Calculated properties

K2MgGeS4 (C2), (100) surface, 3.5 Å film by PBEsol => surface energy 0.33 J/m²